MgZrO3 (11-20) (R3c, rhombohedral) by DFT-r2SCAN → ionization energy 6.87 eV
LaNb3O9 (201) (C2/m, monoclinic) by DFT-PBEsol → ionization energy 6.02 eV
Rb3BO4 (110) (P21/c, monoclinic) by DFT-r2SCAN → ionization energy 2.45 eV
double perovskite Ca2FeTaO6 (100) by r²SCAN+U → ionization energy 5.87 eV
YCu2ScS4 (10-1) (P21/m, monoclinic) by DFT-r2SCAN → ionization energy 5.15 eV
SrLa5ZnW2O13Cl5 (100) (P-1, triclinic) by r²SCAN+rVV10 → ionization energy 6.56 eV
Cs3Na2CuAs2 (0001) (P63/mmc, hexagonal) by r²SCAN+rVV10 → ionization energy 1.29 eV
Cd2RuCl6 (001) (C2/m, monoclinic) by r²SCAN+rVV10 → ionization energy 5.77 eV
Ba12H5I12F7 (P222), (001) surface by DFT-r2SCAN → ionization energy 6.44 eV
Na6SbP (112) (I41/amd, tetragonal) by DFT-r2SCAN → ionization energy 2.66 eV
Ba2BiO2(PO4) (Cmc21, orthorhombic), (130) slab by DFT-r2SCAN → ionization energy 4.67 eV
Fe8Sb2O15 (0001) (R32, rhombohedral) by r²SCAN+U → ionization energy 5.49 eV